- monoclinic ZrO2 (space group P21/c), Cl on O's site next to N on O's site, charge +1, spin 1/2, on the O site with 3 Zr at a mean 2.09 Å and the O site with 3 Zr at a mean 2.09 Å, about C1 symmetry, nucleus: Zr with 5 O at 2.05 to 2.19 Å, 1 N at 2.23 Å and 1 Cl at 2.45 Å, 2.23 Å from the atom with the most spin: hybrid DFT (HSE06) (remark: this charge is never the stable one; the isotropic part is numerically unsure by about 3 MHz; the isotropic part lacks core polarization) isotropic ⁹¹Zr hyperfine coupling a 10.1 MHz